First-principles data

[TASK] C on Si's site with added F near the interface of nitrided SiO2 on the polar faces of 4H-SiC, d = 0.7 Å into 4H-SiC, interface 1, 4H-SiC (0001) (Si face)/nitrided SiO2 (remark: one site in one model; shallow levels aren't counted): stable charge state at the VBM of 4H-SiC = 1 e, q at EF = E_CBM (4H-SiC) = -1 e
[r²SCAN] silicon vacancy close to the interface between an Al2O3 overlayer and 4H-SiC(0001), site bound to 4 C in 4H-SiC, 4.0 Å from interface 2, where its (000-1) carbon face meets Al2O3 (remark: one site in one model; shallow levels aren't counted; the defect moves or rebonds away from this site; includes a wider rearrangement of the stack; involves a charge that breaks a bond of the interface's own): stable charge state at the VBM of 4H-SiC = 2 e, q at EF = E_CBM (4H-SiC) = -3 e